DFT results

Crystal	Space group	Method	Result
InAuPtBa	R3m, rhombohedral	r2SCAN meta-GGA	density of states at the Fermi level with spin-orbit coupling 0.49 per eV per atom
ZnCuZr6	Pm-3, cubic	r2SCAN meta-GGA	Zr 4d contribution to N(E_F) in states per eV per Zr atom 1.22; Cu 3d contribution to N(E_F) in states per eV per Cu atom 0.13; Zn 3d contribution to N(E_F) in states per eV per Zn atom 0.022
Fe5Ge	Cmmm	r2SCAN meta-GGA	formation enthalpy -0.03 eV atom⁻¹
AlAgLi2F6	R3, rhombohedral	r2SCAN meta-GGA	mean atomic volume 11.0 Å^3/atom